Computed values

* elemental silicon, Fe-B pair (Fe_i–B_Si), charge +1, spin 2, about Cs symmetry, nucleus: Fe with 1 B at 2.17 Å and 9 Si at 2.44 to 2.87 Å, part of the defect and with the most spin: r²SCAN on HSE06 geometries net spin on the atom (in its Voronoi cell) 2.688 electrons